DFT results

1. CaGa2P2 (P6_3/mmc, no. 194): r2SCAN+SOC spin splitting ΔEVB 0.00 meV, valence-band spin-splitting strength αv 0.00 eV Å, conduction-band spin splitting 0.00 meV, conduction band spin splitting parameter αc 0.00 eV Å
2. Ti6CuGa (P4/mmm, no. 123): DFT (r2SCAN) bulk modulus K 115 GPa